Simulation summary

- PbAl2HfO6 in I-42m: r²SCAN me* 1.01 m_e
- CdInGaSe₄ in I-4: PBEsol me* 0.11 m_e